bare Ru(0001), surface Ru atom (bonded to 9 Ru, and to 2 O of the adsorbate; 0.1 Å above the adsorbate-free surface's top heavy atom; one of 2 alike) beside reacted O3 (split into 3 × O (on Ru)), coverage 0.99 per nm²; r2SCAN ΔSCF on r2SCAN+rVV10 geometries (remark: other products may be lower); core-level Ru 3d5/2 binding energy (from the Fermi level, calibrated to one measured line) 280.26 eV; core-level Ru 3d5/2 binding-energy shift (relative to the substrate's own line) 0.27 eV; initial-state part of the Ru 3d5/2 shift (relative to the substrate's own line) 0.36 eV; final-state (screening) part of the Ru 3d5/2 shift (relative to the substrate's own line) -0.09 eV